r²SCAN+rVV10 gives CsTaBr<sub>6</sub> (F-43m, no. 216) an energy of formation of -1.34 eV per atom.